Calculated properties

[LAK on r²SCAN geometries] amorphous InGaZnO4 cooled from the melt at 3 K/ps, Zn atom (neighbours O at 1.90, 1.93, 2.02 and 2.09 Å; nearest metal Zn at 2.88 Å; 2.78 Å from the defect) at interstitial H (charge 0; as H on metal; nearest metals Zn at 1.8 Å, Ga at 2.7 Å, Zn at 2.8 Å, Ga at 3.1 Å and Ga at 3.2 Å) (remark: a learned potential made the glass; the isotropic part lacks core polarization; this form is never the stable one in HSE06): isotropic ⁶⁷Zn hyperfine coupling constant = -5.4 MHz, ⁶⁷Zn hyperfine coupling Axx (smallest-magnitude principal value) = -4.6 MHz, intermediate-magnitude principal component of the zinc-67 hyperfine interaction = -5.6 MHz, largest-magnitude ⁶⁷Zn A-tensor principal component = -6.0 MHz